According to SCAN, TaW3Mo3Al (R3) has a calculated band gap of 0.0 eV.
According to HSE06, Zn3Al3V2 (#21) has a calculated band gap of 0.0 eV.